revPBE gives Ti₂WNbO₈ in Immm (remark: doubtful: the average over energy may be far from the value at the Fermi level itself, and can even change the other way) a mean density of states in a window of roughly ±0.4 eV centred on EF of 0.496 states/eV per atom.

revTPSS gives Ti2NbCN2 in P3m1 a mean density of states in a window of roughly ±0.4 eV centred on EF of 0.395 states/eV per atom.

PBE gives a substitutional zinc impurity at the silicon site (Zn(Si)) (site 2 of 2) in Ni₁₆V₆Si₇ in Fm3̄m (substitution level 1/7) a mean density of states in a window of roughly ±0.4 eV centred on EF of 0.954 states/eV per atom, an electron spin polarization in an energy window around EF of 22.92 %, a total magnetization of the cell of 7.977 μ_B and a largest on-site spin moment of 0.921 μ_B.

WC gives RuAu4 in R-3m (under +1.5% of biaxial strain in the (0001) plane ({111} on the underlying cubic axes)) a mean density of states in a window of roughly ±0.4 eV centred on EF of 0.721 states/eV per atom, an electron spin polarization in an energy window around EF of -1.60 % and a largest on-site spin moment of 0.785 μ_B.

r2SCAN predicts that InMg₂B₆ in Cmmm has a mean density of states in a window of roughly ±0.4 eV centred on EF of 0.160 states/eV per atom.

r2SCAN+D3(BJ) gives ZrHfSe₃Te in P3m1 a mean density of states in a window of roughly ±0.4 eV centred on EF of 0.155 states/eV per atom.

LDA predicts that Ta substituting for Hf (next to 4 Al, 6 Hf and 2 Zr) in Hf2ZrAl in Pmm2 (1 in 16) has a mean density of states in a window of roughly ±0.4 eV centred on EF of 0.891 states/eV per atom.

AM05 predicts that neutral antisite niobium on the tantalum sublattice (Nb(Ta)) in NbTaN₂ in Pmm2 (supercell of 32 atoms) has a mean density of states in a window of roughly ±0.4 eV centred on EF of 0.096 states/eV per atom.

r2SCAN gives a neutral lithium vacancy (V(Li)) (site 1 of 6) in Sn₂Li₇ in Cmmm (supercell of 36 atoms) a mean density of states in a window of roughly ±0.4 eV centred on EF of 0.158 states/eV per atom.

PBE predicts that Ti3CN2 in P-3m1 has a mean density of states in a window of roughly ±0.4 eV centred on EF of 0.373 states/eV per atom.

r2SCAN+rVV10 predicts that P substituting for Se (next to 3 Mo) in SnMoSe4 in P-6m2 (1 in 16) has a mean density of states in a window of roughly ±0.4 eV centred on EF of 0.276 states/eV per atom.

PBE gives Al₂Zr₅C₃ in R3̄m a mean density of states in a window of roughly ±0.4 eV centred on EF of 0.343 states/eV per atom.

LDA predicts that a substitutional tin impurity at the zirconium site (Sn(Zr)) in Ti₂ZrHf₂N₅ in R3m (substitution level 1/4) has a mean density of states in a window of roughly ±0.4 eV centred on EF of 0.348 states/eV per atom.

PBE gives neutral interstitial oxygen (Oᵢ) in paramelaconite (Cu₄O₃) (supercell of 28 atoms) a mean density of states in a window of roughly ±0.4 eV centred on EF of 0.533 states/eV per atom, an electron spin polarization in an energy window around EF of 1.36 % and a largest on-site spin moment of 0.321 μ_B.

PBEsol gives a substitutional lanthanum impurity at the yttrium site (La(Y)) in yttrium hexaboride (YB₆) in Pm3̄m (substitution level 1/8) a mean density of states in a window of roughly ±0.4 eV centred on EF of 0.123 states/eV per atom.

r2SCAN gives a substitutional palladium impurity at the ruthenium site (Pd(Ru)) in RuBiO₃ in R3c (doped with 12.5% palladium) a mean density of states in a window of roughly ±0.4 eV centred on EF of 0.520 states/eV per atom.

PBE predicts that a neutral germanium vacancy (V(Ge)) in Si₂CGe in R3m (supercell of 28 atoms) has a mean density of states in a window of roughly ±0.4 eV centred on EF of 0.149 states/eV per atom.

r2SCAN gives neutral antisite arsenic on the indium sublattice (As(In)) (site 1 of 6) in In₆PAs₃Sb₂ in P3m1 (supercell of 36 atoms) a mean density of states in a window of roughly ±0.4 eV centred on EF of 0.431 states/eV per atom.

vdW-DF predicts that a neutral ruthenium vacancy (V(Ru)) in SRO (SrRuO₃) in Cmcm (supercell of 30 atoms) has a mean density of states in a window of roughly ±0.4 eV centred on EF of 0.697 states/eV per atom.

PBE gives a nanosheet of iron selenide (FeSe) (remark: doubtful) a mean density of states in a window of roughly ±0.4 eV centred on EF of 0.727 states/eV per atom.

r2SCAN gives a substitutional iron impurity at the magnesium site (Fe(Mg)) in AlB2-type magnesium diboride (substitution level 1/8) a mean density of states in a window of roughly ±0.4 eV centred on EF of 0.237 states/eV per atom.

PBE predicts that a neutral molybdenum vacancy (V(Mo)) (site 2 of 3) in ReMo₃S₆Se₂ in Cm (supercell of 24 atoms) has a mean density of states in a window of roughly ±0.4 eV centred on EF of 0.403 states/eV per atom.

PBEsol gives a neutral carbon vacancy (V(C)) in Zr₃CN in R32 (supercell of 30 atoms) a mean density of states in a window of roughly ±0.4 eV centred on EF of 0.614 states/eV per atom.

PW91 predicts that Ag substituting for Cu in L10 AuCu in P4/mmm (1 in 16) has a mean density of states in a window of roughly ±0.4 eV centred on EF of 0.276 states/eV per atom.